Computed values

## tetragonal WInAl2 (I4/mmm, tetragonal)
DFT (PBEsol) results
remark: doubtful: the cell is unstable against strain in DFT
single-crystal elastic constant C11: 158.5 GPa
single-crystal elastic constant C12: 191.5 GPa
single-crystal elastic constant C13: 80.46 GPa
single-crystal elastic constant C33: 244.9 GPa
single-crystal elastic constant C44: 67.99 GPa

## PdPbCl6 (R-3m)
DFT (PBEsol) results
single-crystal elastic constant C11: 6.28 GPa
single-crystal elastic constant C12: 2.91 GPa
single-crystal elastic constant C13: 8.45 GPa
single-crystal elastic constant C33: 62.87 GPa
single-crystal elastic constant C44: 8.81 GPa

## cubic RuCu2Ti (F-43m, cubic)
PET-OMat-S (machine-learned potential) results
remark: doubtful: the cell is unstable against strain in DFT
single-crystal elastic constant C11: 149.4 GPa
single-crystal elastic constant C12: 176.5 GPa
single-crystal elastic constant C44: 73.05 GPa

## Mo2Zn2C (P63/mmc)
PET-OMAD-S (machine-learned potential) results
remark: doubtful: the cell is unstable against strain in DFT
single-crystal elastic constant C11: 167.2 GPa
single-crystal elastic constant C12: 69.59 GPa
single-crystal elastic constant C13: 99.74 GPa
single-crystal elastic constant C33: 257.4 GPa
single-crystal elastic constant C44: -2196 GPa